M06-2X run on GaAl6Sb7 (R3m) finished: computed band gap = 3.4 eV
AM05 run on Cu3 Hf1 Ti2 (P-3m1, No. 164) finished: computed band gap = 0.0 eV